Calculated properties

We ran TPSS on a neutral arsenic vacancy (VAs) in As2 Pd2 Sr1 (I4/mmm, No. 139) (25-atom cell) and found that its D(E) averaged from about 0.4 eV below to about 0.4 eV above E_F is 0.452 states/eV per atom.

We ran DFT-PBEsol on Au1 Cu1 Ni4 Sn2 (R-3m, No. 166) and found that its D(E) averaged from about 0.4 eV below to about 0.4 eV above E_F is 0.536 states/eV per atom.

When a neutral nickel vacancy (VNi) (site 1 of 2) in Co1 Ni3 Si8 (Pmmm, No. 47) (24-atom cell) is calculated with DFT (LDA), the D(E) averaged from about 0.4 eV below to about 0.4 eV above E_F is 0.264 states/eV per atom.

When a gallium-on-silicon substitution (GaSi) (site 2 of 4) in Co1 Ni2 Pt1 Si4 (Pm, No. 6) (6.25% Ga) is calculated with DFT-PBEsol, the D(E) averaged from about 0.4 eV below to about 0.4 eV above E_F is 0.298 states/eV per atom.

We ran DFT-r2SCAN on WMoTe4 (P21/m) and found that its D(E) averaged from about 0.4 eV below to about 0.4 eV above E_F is 0.260 states/eV per atom.

When Mo1 Si8 Ta1 Ti1 V1 (Pmm2, No. 25) is calculated with DFT-PBEsol, the D(E) averaged from about 0.4 eV below to about 0.4 eV above E_F is 0.482 states/eV per atom.

When a chlorine-on-sulfur substitution (ClS) (next to 3 W) in Nb1 S4 W1 (P-6m2, No. 187) (under +3% of biaxial strain in the (0001) plane, 6.25% Cl) is calculated with DFT (LDA), the D(E) averaged from about 0.4 eV below to about 0.4 eV above E_F is 0.411 states/eV per atom.

We ran rev-vdW-DF2 on substitutional gold (AuPd) in Pd (palladium) (1 in 27) (remark: doubtful) and found that its D(E) averaged from about 0.4 eV below to about 0.4 eV above E_F is 1.506 states/eV per atom.

When an aluminum-on-tantalum substitution (AlTa) in 1T-tantalum(IV) selenide (under -3% of biaxial strain in the (0001) plane, 25% Al) is calculated with DFT (LDA), the D(E) averaged from about 0.4 eV below to about 0.4 eV above E_F is 0.306 states/eV per atom.

When neutral antisite copper on the aluminum sublattice (CuAl) (8-fold site) in Al3 Cu2 Ir1 (Cmmm, No. 65) (24-atom cell) is calculated with DFT (LDA), the D(E) averaged from about 0.4 eV below to about 0.4 eV above E_F is 0.245 states/eV per atom.

We ran DFT-PBEsol on N1 Ti3 Zn3 (Fd-3m, No. 227) and found that its D(E) averaged from about 0.4 eV below to about 0.4 eV above E_F is 0.710 states/eV per atom.

We ran optB88-vdW on C4 Hf3 Zr1 (Cmmm, No. 65) and found that its D(E) averaged from about 0.4 eV below to about 0.4 eV above E_F is 0.146 states/eV per atom.

We ran rev-vdW-DF2 on a zinc-on-indium substitution (ZnIn) in InBi (indium monobismuthide) (P4/nmm, No. 129) (1 in 16) and found that its D(E) averaged from about 0.4 eV below to about 0.4 eV above E_F is 0.401 states/eV per atom.

When Ti2AlC MAX phase is calculated with DFT-r2SCAN, the D(E) averaged from about 0.4 eV below to about 0.4 eV above E_F is 0.372 states/eV per atom.

We ran DFT-PBEsol on substitutional lead (PbNb) in Nb (columbium) (1 in 32) and found that its D(E) averaged from about 0.4 eV below to about 0.4 eV above E_F is 1.252 states/eV per atom.

We ran rSCAN on Al4 N3 P1 (P3m1, No. 156) and found that its D(E) averaged from about 0.4 eV below to about 0.4 eV above E_F is 0.049 states/eV per atom.

When Ge1 Hf1 Si3 Zr3 (Pm, No. 6) is calculated with SCAN, the D(E) averaged from about 0.4 eV below to about 0.4 eV above E_F is 0.283 states/eV per atom.

When C1 N1 Nb4 (P21/m, No. 11) is calculated with DFT (LDA), the D(E) averaged from about 0.4 eV below to about 0.4 eV above E_F is 0.446 states/eV per atom.

When a neutral indium vacancy (VIn) (next to 6 As) in As6 Ga1 In5 (Amm2, No. 38) (24-atom cell) is calculated with revPBE, the D(E) averaged from about 0.4 eV below to about 0.4 eV above E_F is 0.334 states/eV per atom.

When a neutral carbon vacancy (VC) (site 3 of 3) in C6 Ta5 Zr1 (P-3m1, No. 164) (36-atom cell) is calculated with DFT-r2SCAN, the D(E) averaged from about 0.4 eV below to about 0.4 eV above E_F is 0.283 states/eV per atom.

We ran DFT-r2SCAN on Al1 C1 Hf1 Nb1 (P-3m1, No. 164) and found that its D(E) averaged from about 0.4 eV below to about 0.4 eV above E_F is 0.325 states/eV per atom.

When a zirconium-on-tungsten substitution (ZrW) (next to 4 Mo and 4 W) in Mo1 W1 (Pmmm, No. 47) (25% Zr) is calculated with DFT-PBEsol, the D(E) averaged from about 0.4 eV below to about 0.4 eV above E_F is 0.523 states/eV per atom.

When a neutral tantalum vacancy (VTa) in Se4 Ta1 W1 (P-6m2, No. 187) (24-atom cell) is calculated with rev-vdW-DF2, the D(E) averaged from about 0.4 eV below to about 0.4 eV above E_F is 0.271 states/eV per atom.

We ran r²SCAN+SOC on Ge1 Pt2 Si1 (Pmc21, No. 26) and found that its D(E) averaged from about 0.4 eV below to about 0.4 eV above E_F is 0.241 states/eV per atom.

We ran DFT-PBE on an aluminum-on-tin substitution (AlSn) in Ag1 Na1 Sn1 (P63/mmc, No. 194) (1 in 12) and found that its D(E) averaged from about 0.4 eV below to about 0.4 eV above E_F is 0.378 states/eV per atom.

When Ta substituting for Nb in C15 NbCr2 (Fd-3m) (25% Ta) is calculated with DFT-PBEsol (remark: doubtful), the D(E) averaged from about 0.4 eV below to about 0.4 eV above E_F is 0.996 states/eV per atom.

When an antimony-on-tungsten substitution (SbW) in Mo1 Nb1 S8 W2 (P-6m2, No. 187) (1 in 6) is calculated with DFT-PBE, the D(E) averaged from about 0.4 eV below to about 0.4 eV above E_F is 0.263 states/eV per atom.

When C1 Ge1 Si2 (P3m1, No. 156) is calculated with GFN1-xTB (tight binding), the D(E) averaged from about 0.4 eV below to about 0.4 eV above E_F is 0.142 states/eV per atom.

When cubic tungsten monocarbide is calculated with LAK, the D(E) averaged from about 0.4 eV below to about 0.4 eV above E_F is 0.469 states/eV per atom.

We ran DFT (LDA) on Ti substituting for Hf in HfIr3 (Pm-3m) (1 in 8) and found that its D(E) averaged from about 0.4 eV below to about 0.4 eV above E_F is 0.714 states/eV per atom.

We ran DFT-PBE on B3 V2 (Cmcm, No. 63) and found that its D(E) averaged from about 0.4 eV below to about 0.4 eV above E_F is 0.401 states/eV per atom.

We ran PW91 on Nb1 Si4 Ti1 (F222, No. 22) and found that its D(E) averaged from about 0.4 eV below to about 0.4 eV above E_F is 0.279 states/eV per atom.